Calculated properties

rubidium magnesium antimonide RbMg4Sb3 (R-3m)
functional: DFT (r2SCAN)
electron effective mass: 0.30 m0